compound; symmetry; case; functional; remark; ¹⁷⁷Hf isotropic hyperfine parameter a_iso [MHz]; ¹⁷⁷Hf dipolar HFC A_dip (A∥ = A_iso + 2A_dip) [MHz]
monoclinic HfO2; P21/c; F on O's site next to Zr on Hf's site, charge 0, spin 1/2, on the O site with 3 Hf at a mean 2.08 Å, about C1 symmetry, nucleus: Hf with 7 O at 2.05 to 2.28 Å, 3.57 Å from the atom with the most spin; HSE06 hybrid DFT; "hardly checked against measurements for such a metal; the isotropic part lacks core polarization"; 8.69; 0.32